{"formula": "wurtzite Al0.67Sc0.33N(0001) film sandwiched between two Pt(111) electrodes under short-circuit boundary conditions", "case": "8 cation planes thick, ordered alloy with zigzag chains of the rarer cation, fcc Pt strained to fit the film, abrupt single-domain model, with Ru in place of the metal of the electrode's first plane at its top interface, polarized away from the top interface, at the interface that the polarization points away from", "xc": "r2SCAN+rVV10", "remark": "not checked against measurements; an electrode reconstructed", "number of contacts from film Al to electrode Ru, normalized by interface area [per nm²]": 21.7, "closest Al(film)···Ru(electrode) contact [Å]": 2.89, "average Al(film)–Ru(electrode) contact distance [Å]": 3.07}